Computed values

AlN(0001) with 0.75 ML NH2 + 0.25 ML NH3 on the surface Al atoms, acetic acid adsorbed, 1.00 nm² cell by ωB97M-V//r²SCAN+rVV10 (remark: not checked against measurements; the polar slab has an unscreened field) => molecular adsorption energy (negative if bound) -0.57 eV
dissociative electron attachment to gas-phase SiH3(OAc) forming OAc⁻ and SiH3 by PBE0-D3(BJ)//ωB97X-D3(BJ) (remark: not checked against measurements) => thermochemical threshold energy at 0 K 1.54 eV
a-In2O3, In atom (bonded to 6 O; to 5 O without the defect; 3.10 Å from the defect) at an O vacancy (charge 0; the missing O was bonded to 4 In; nearest metals In at 1.8 Å, In at 2.2 Å, In at 2.9 Å, In at 3.0 Å and In at 3.1 Å) by LAK on r²SCAN geometries (remark: such values missed their lab check, which had only other elements; a learned potential made the glass; it may ionize in a larger cell; includes a lasting rearrangement of the glass) => quadrupole coupling C_Q of ¹¹⁵In 191 MHz
YAG (YAG), Ge substituting for Y by HSE06 (remark: this method missed its lab check) => highest stable charge 1 e, lowest stable charge -1 e
dissociation of adsorbed AlH2F into AlHF* and H* on Al-terminated RuAl(100) by RPBE//rev-vdW-DF2 => activation barrier from the adsorbed reactant 1.02 eV, energy of the transition state relative to the gas-phase reactant -0.88 eV
AlMe2Cl adsorbed on hydroxylated monoclinic HfO2(-111), with 2.3 terminal OH and 2.3 bridging OH per nm², coverage 0.76 per nm², intact by r²SCAN+rVV10 => shortest bond from adsorbate Cl to surface Hf 2.68 Å, shortest bond from adsorbate Al to surface O 1.82 Å, largest change in Al-Cl bond length on adsorption 0.163 Å, largest change in Al-C bond length on adsorption 0.040 Å
Y_Se point defect in suspended monolayer 2H-MoSe2 by rev-vdW-DF2 => most stable charge with Fermi level in mid gap 0.00 e
Al(111) slab, initially bare, with N surface coverage of 7.3 atoms per square nanometre, reaction NH3(g) → N(surface) + 3/2 H2(g), 0.83 nm² cell by RPBE//r²SCAN+rVV10 (remark: r2SCAN+rVV10 missed its lab check; a rebuilt layer, which a real surface needn't reach) => mean reaction energy (from zero up to this coverage) -0.28 eV